DFT results

When the Zn_{Ga} defect (site 1 of 3) in ordered In0.5Ga0.5P (P3m1) (1 in 9) is calculated with GGA-PBEsol (remark: doubtful), the M_tot per cell is 0.001 Bohr magnetons and the max. atomic spin moment ms is 0.000 Bohr magnetons.

When Y3LuO6 (Cm) is calculated with r²SCAN, the crystallographic density Dx is 6.705 g/cc, the average nearest-neighbor distance is 2.243 Å, the unit cell dimension a is 13.23 Å, the unit cell dimension b is 3.636 Å, the c-axis lattice parameter is 6.289 Å and the lattice parameter β (conventional cell) is 118.3 °.

When TiSiO4 (titanium orthosilicate) (P2) is calculated with GGA-PBE, the cell volume per atom is 16.6 A^3/atom.

When the (11-20) Si9C surface (R3m) (7.4 Å film) is calculated with GGA-PBEsol, the surface energy per unit area is 1.17 J/m².

When the (010) surface of CoNiAl5 (Cm) (5.6 Å film) is calculated with GGA-PBEsol, the surface energy per unit area is 1.38 J/m².

We ran GGA-PBEsol on the (110) γ-CuTi-type TiAg surface (6.1 Å film) and found that its E_vac − EF is 4.12 eV.

When ordered In0.6Al0.4As0.2Sb0.8 (R3m) is calculated with PET-OMat-S (machine-learned potential), the compression modulus is 42 GPa.

When a two-dimensional (2D) nanosheet of ordered Sn0.5Ge0.5Se0.5Te0.5 (Pm) (2 layers) is calculated with LDA (remark: doubtful), the ionization potential (IP) is 4.34 eV.